crystal; space group; system; theory; remark; lowest zone-centre optic mode frequency (negative when imaginary) [cm-1]
VFeRhPt; Pmmm, #47; -; MACE-MPA-0 (machine-learned potential); -; 114.5
Rb3SbTe4; I-43m, #217; -; BEEF-vdW; -; 30.09
MgSc2GeO6; R3, #146; -; MACE-MPA-0 (machine-learned potential); -; 188.5
Li3CrH6; C2/m, #12; -; PET-OMat-S (machine-learned potential); -; 58.87
PtTi4Al5; P4/m; -; PET-OMat-S (machine-learned potential); -; 64.69
Mg2InBi5; I4/mmm, #139; -; PET-OMat-S (machine-learned potential); doubtful: it relaxed to a cell whose proportions differ from the given one's by over 8%; -47.73
ordered Ge0.75Si0.25; P2_1/m, #11; -; GGA-PBEsol; -; 51.38
copper silver sulfide; Cmcm, #63; biaxially strained by -3% in the (001) plane; SevenNet-0 (machine-learned potential); -; 26.60
Ti5CuAl4; P4/mmm, #123; -; SevenNet-l3i5 (machine-learned potential); -; 62.64
ordered W0.25Mo0.75; P2/m, #10; -; GGA-PBEsol; -; 140.7
KIn3P2Te2; P-4m2, #115; -; GGA-PBEsol; -; 10.41
Ti6FeGa2; P-62m, #189; -; MACE-MPA-0 (machine-learned potential); -; 89.13
CaMg6Lu; P-6m2, #187; -; BEEF-vdW; -; 55.37
Au3CuIn2; P3m1, #156; -; PET-OMat-S (machine-learned potential); -; 32.95
Al3As2Sb; P-3m1, #164; -; GGA-PBEsol; -; 68.86
N-niobia; -; biaxially strained by -1.5% in the (100) plane; GGA-PBEsol; -; 46.14
Sc6MoO12; R-3; -; PBEsol0; -; 123.1
Pb3Hg2Se2Te3; Immm, #71; -; MACE-MPA-0 (machine-learned potential); -; -64.07
RuRhAl4; Cmmm, #65; -; PET-OMat-S (machine-learned potential); -; 112.8
Ni4PtAl3; P4/mmm, #123; -; PET-OMat-S (machine-learned potential); -; 120.2
ordered ZnP0.5Sb1.5; Cmc2_1, #36; -; PET-OMAD-S (machine-learned potential); -; 24.91
Cs4Ag4Tl4BiSb3; R3m, #160; -; PET-OMat-S (machine-learned potential); -; 25.64
Ca6Pt2Au; P-31m, #162; -; PET-OMat-S (machine-learned potential); -; 41.69
Ta3Pt2; I4/mmm; -; MACE-MPA-0 (machine-learned potential); -; 75.81
C6H12N4O8Ge; P-1, #2; -; rVV10; -; 29.11
Cs2RbIrO6; Fm-3m, #225; -; GGA-PBEsol; -; 25.38
FeCo9Zn2; P4/mmm, #123; -; PET-OMat-S (machine-learned potential); -; 96.23
Y2W; I4/mmm, #139; -; SevenNet-0 (machine-learned potential); -; 84.53
Na5InF8; I-4, #82; -; PET-MAD-S 1.6 (machine-learned potential); -; 86.51
Cu2MnGa; Fm-3m, #225; -; r²SCAN; -; 149.3
Ru6HfGe4; P-6m2; -; PET-OMat-S (machine-learned potential); -; 49.59
TiNi4Si5; P4/mmm, #123; -; PET-OMat-S (machine-learned potential); -; 30.31